Calculated properties

HISS gives Co2CuSrF8 (Cmmm) a computed band gap of 4.4 eV.
HSE06 hybrid DFT predicts that a (11-20)-oriented ZnCuTe2 surface (P3m1) (6.2 Å film) has a work function Φ of 5.7 eV.
DFT (PBEsol) predicts that In3P2As (Pmn21) has a min. optical phonon freq. at Γ (imag. as negative) of 42.99 cm-1.
r2SCAN meta-GGA predicts that a (110)-oriented MgCa2Sr2 surface (I4/mmm) (5.9 Å film) has a computed band gap of 0.0 eV.
MACE-MPA-0+D3(BJ) (machine-learned potential) gives PbZrO4 (I41md) (remark: without LO-TO splitting) a maximum zone-center phonon frequency (no LO-TO splitting) of 683 cm-1.
HSE06 hybrid DFT gives a (010)-oriented Hg3SeTe2 surface (Imm2) (20.3 Å film) a computed Eg (direct) of 0.461 eV.
GFN1-xTB (tight binding) gives ordered Al0.25Ga0.75P0.5As0.5 (P-1) a volume of 24 Å³ per atom.
r2SCAN+rVV10 gives Zn substituting for Ni in gamma′-Ni3Al (Pm-3m) (1 in 24) an electronic density of states near the Fermi level (within about 0.4 eV) of 0.605 states/eV per atom, a spin polarisation in the vicinity of the Fermi level of -45.35 %, a total spin moment per cell of 5.551 μB and a largest single-site spin moment (m_max) of 0.388 μB.
rev-vdW-DF2 gives a (110)-oriented L21 InAu2Th surface (12.5 Å film) a work function Φ of 4.2 eV.
DFT (PBEsol) predicts that the (100) surface of UAsTe (P4/nmm) (10.2 Å film) has an electronic density of states near the Fermi level (within about 0.2 eV) of 2.335 states/eV per atom, a spin polarisation in the vicinity of the Fermi level of 89.67 % and a largest single-site spin moment (m_max) of 1.833 μB.
HSE06 hybrid DFT predicts that Rh3Ga2S2 (R-3m) has an elastic stiffness constant C33 of 190.3 GPa, an elastic stiffness constant C44 of 55.31 GPa, a highest zone-center phonon frequency of the computed cell of 457.2 cm-1, a Voigt-Reuss-Hill Poisson ratio ν_VRH of 0.285, an aggregate compressional wave velocity VP of 5.208 km s⁻¹ and a shear sound speed (polycrystalline) of 2.856 km s⁻¹.
DFT (PBEsol) gives Mg2Cd3STe4 (Imm2) (remark: doubtful: it relaxed to a cell whose proportions differ from the given one's by over 8%) a volume of 32 Å³ per atom.
DFT (PBEsol) gives a (001)-oriented SrTeO4 surface (P2/c) (10.6 Å film) a CBM depth below vacuum of 4.3 eV.
r2SCAN meta-GGA predicts that NbCr6Sn3Ge3 (P3m1) has an electronic density of states near the Fermi level (within about 0.4 eV) of 0.948 states/eV per atom.
HSE06 hybrid DFT gives Cs2NH5 (Cm) an a of 10.41 Å, a b-axis lattice constant of 4.474 Å and a length of lattice vector c of 7.402 Å.
r2SCAN meta-GGA gives a neutral oxygen vacancy in MgAs2O6 (P-31m) (27-atom cell) a maximum host-atom displacement of 0.137 Å.